{"formula": "low-density amorphous InGaZnO4 (5.53 g/cm³)", "case": "Zn atom (bonded to 4 O; 3.11 Å from the defect) at an O vacancy (charge +2; the missing O was bonded to 1 Ga and 2 Zn; nearest metals Zn at 2.2 Å, Ga at 2.3 Å, Zn at 2.5 Å, Zn at 3.1 Å and Ga at 3.7 Å)", "xc": "HSE06 on r2SCAN geometries", "remark": "such values missed their lab check; a learned potential made the glass", "electric quadrupole interaction constant C_Q(⁶⁷Zn) [MHz]": 26.2}